According to DFT (PBE), trigonal SnPb3 (P3m1, #156) (at 1.5 GPa) has a mean Fermi speed of 4.484 10⁵ m/s.